{"formula": "interstitial H in amorphous Ga-Zn oxide (Ga:Zn = 1:1)", "case": "162-atom sample no. 4", "xc": "DD-PBE0", "remark": "a learned potential made the glass; the activation energy is too high, to judge by measurements", "long-range migration barrier from the deepest site (charge +1) [eV]": 1.36}
{"formula": "a-HfO2 (6.7 OH/nm²)", "case": "reaction CF3C2H4SH → C3H4F3S* + H* (by S-H scission), 1.19 nm² cell, gas at 10 Pa", "xc": "transition-state theory on optB88-vdW//r²SCAN+rVV10", "remark": "r2SCAN+rVV10 missed its lab check on sticking probabilities; one patch of a glass that a learned potential made; the product can fall back, so it assumes a further step that takes 1 s; the product is barely a minimum; with estimated vibrations", "log10 of the net rate per site in s⁻¹, ignoring competing reactions (150 °C)": -2.3, "log10 of the net rate per site in s⁻¹, ignoring competing reactions (250 °C)": -4.6, "log10 of the net rate per site in s⁻¹, ignoring competing reactions (350 °C)": -6.1, "log10 of the net rate per site in s⁻¹, ignoring competing reactions (450 °C)": -7.2}
{"formula": "amorphous In-Ga-Zn oxide (In:Ga:Zn = 1:1:4)", "case": "Zn atom (with a share of the trapped electrons; neighbours O at 1.98, 2.00 and 2.02 Å; nearest metal Zn at 2.52 Å; 1.86 Å from the defect) at an O vacancy (charge 0; the missing O was bonded to 4 Zn; nearest metals Zn at 1.5 Å, Zn at 1.8 Å, Zn at 1.9 Å, Zn at 3.2 Å and Zn at 3.3 Å)", "xc": "r²SCAN", "remark": "not checked against measurements; a learned potential made the glass; with the core hole its sign may differ", "initial-state Zn 1s binding-energy shift (relative to its element's mean in the defect-free film) [eV]": 0.57, "initial-state Zn 1s binding-energy shift (relative to the same atom without the defect) [eV]": 0.72}
{"formula": "amorphous In-Ga-Zn oxide (In:Ga:Zn = 3:1:2)", "case": "O atom (bonded to 3 In and 1 Zn; 2.76 Å from the defect) at an O vacancy (charge 0; the missing O was bonded to 1 In and 3 Zn; nearest metals In at 1.7 Å, Zn at 2.0 Å, Zn at 2.3 Å, Zn at 2.5 Å and Zn at 3.4 Å)", "xc": "LAK on r²SCAN geometries", "remark": "such values missed their lab check; a learned potential made the glass; it may ionize in a larger cell", "quadrupole coupling C_Q of ¹⁷O [MHz]": -3.04}
{"formula": "Si(001)-(2×1) with all other surface sites capped by Cl", "case": "reaction AsH3(g) → AsH2* + H* (dissociative adsorption) at the two atoms of one dimer (bare Si and bare Si), 2.36 nm² cell", "xc": "transition-state theory on HSE06-D3(BJ)//r²SCAN+rVV10 with a ωB97M-V cluster correction", "remark": "r2SCAN+rVV10 missed its lab check on barriers", "log10 of the rate of crossing the barrier in s⁻¹ (from the gas at 1 Torr, per free site, 600 °C)": 4.5, "log10 of the rate of crossing the barrier in s⁻¹ (from the gas at 1 Torr, per free site, 800 °C)": 4.2, "log10 of the rate of crossing the barrier in s⁻¹ (from the gas at 1 Torr, per free site, 1000 °C)": 4.0, "log10 of the rate constant of crossing the barrier in s⁻¹ (from the adsorbed state, 400 °C)": 7.0, "log10 of the rate constant of crossing the barrier in s⁻¹ (from the adsorbed state, 600 °C)": 8.3, "log10 of the rate constant of crossing the barrier in s⁻¹ (from the adsorbed state, 800 °C)": 9.1}
{"formula": "InGaZnO4 (amorphous, low density, 4.75 g/cm³)", "case": "O atom (bonded to 1 Ga and 3 Zn; to 1 Ga and 2 Zn without the defect; 3.78 Å from the defect) at interstitial H (charge -1; as a hydroxyl; nearest metals Zn at 2.5 Å, In at 2.9 Å, Ga at 3.3 Å, Ga at 3.4 Å and Zn at 3.6 Å)", "xc": "r²SCAN", "remark": "not checked against measurements; a learned potential made the glass; it may ionize in a larger cell; metals trap two of the electrons, and in HSE06 such forms are almost never as stable as charge +1; without the cell's charged background, about 0.2 eV higher per unit of positive charge; with the core hole its sign may differ", "initial-state O 1s binding-energy shift (relative to its element's mean in the defect-free film) [eV]": 0.11, "initial-state O 1s binding-energy shift (relative to the same atom without the defect) [eV]": 0.77}
{"formula": "β-silicon nitride", "sg": "P63/m", "case": "B incorporated on the Si sublattice neighboring a H interstitial defect, net spin 1 μB at charge -1 and 0 μB at charge -2, in a metastable form at charge -2", "xc": "HISS", "remark": "one charge is never the lowest (negative U); it has rearranged away from the named sites; the pair isn't bound at some charges; this method missed its lab check", "transition level above valence band (-1/-2) [eV]": 3.84, "transition level below conduction band (-1/-2) [eV]": 2.78}
{"formula": "c-boron arsenide", "case": "Fe interstitial defect", "xc": "HSE06", "remark": "a lower state may be missing; this method missed its lab check on levels", "zero phonon line (electron capture at charge +1) [eV]": 1.16, "relaxation energy (electron capture at charge +1) [eV]": 0.10, "mean phonon energy (electron capture at charge +1) [meV]": 50, "lower bound on the Huang Rhys factor (electron capture at charge +1)": 2.0, "classical barrier to nonradiative capture (electron capture at charge +1) [eV]": 2.86, "emission peak if radiative (electron capture at charge +1) [eV]": 1.06}